CeAl2Ge2 (cerium aluminum germanide) in P-3m1, (11-20)-oriented surface, film thickness 8.5 Å by DFT (r2SCAN) (remark: doubtful) -> spin polarisation near the Fermi level 36.54 %
Mg2NiCoSb2 (magnesium nickel cobalt antimonide) in Ibam by DFT (r2SCAN) -> formation energy -0.3 eV/atom
PtRh2S4 in I41/amd, As substituting for S, 1 in 16 by r²SCAN+SOC -> density of states within about 0.4 eV of the Fermi level 0.497 states/eV per atom
V2AuS4 in Imm2 by PET-OMAD-S (machine-learned potential) -> shear modulus (Hill average) 31.91 GPa, Young's modulus (Hill average) 83.84 GPa, Poisson's ratio (Hill average) 0.314, longitudinal speed of sound in a polycrystal 4.587 km/s, transverse speed of sound in a polycrystal 2.389 km/s, elastic Debye temperature 303.0 K
ordered K0.5Na0.5CuTe(11-20) surface in P-3m1, film thickness 6.6 Å by SCAN+rVV10 -> electron affinity 2.7 eV
Zr-Fe-Pd compound Zr5Fe2Pd in I4/mcm by DFT (r2SCAN) -> density of states within about 0.4 eV of the Fermi level 0.878 states/eV per atom
Ti6Ga2P in P-62m, Ge substituting for Ga, 1 in 6 by DFT (r2SCAN) -> lattice constant a 6.923 Å, lattice constant c 3.434 Å, mean distance from the doped site to its 9 nearest neighbours 2.691 Å, change in volume per atom -0.254 %
HfTi4N4 (hafnium titanium nitride) in I4/m, (001)-oriented surface, film thickness 6.3 Å by DFT (r2SCAN) -> density of states within about 0.2 eV of the Fermi level 0.364 states/eV per atom
rhombohedral BiAlO3, Al-site As, 1 in every 8 substituted by hybrid DFT (HSE06) -> calculated widest gap near the Fermi level 2.790 eV, calculated gap between filled and empty levels 2.790 eV
BaZrP2 in R-3m, (11-20) surface, 5.9 Å film by DFT-PBEsol -> work function 3.4 eV
Ti-Nb-Ru compound Ti2NbRu3, (110)-oriented film, ~9 Å thick ({110} of the parent cubic lattice), outermost Ru replaced by Co by HISS -> density of states within about 0.2 eV of the Fermi level 0.408 states/eV per atom
Cr2SbTe6(11-20) surface in P-31m, film thickness 3.5 Å by DFT-PBEsol (remark: not the ground state) -> net magnetic moment 0.8 μB/atom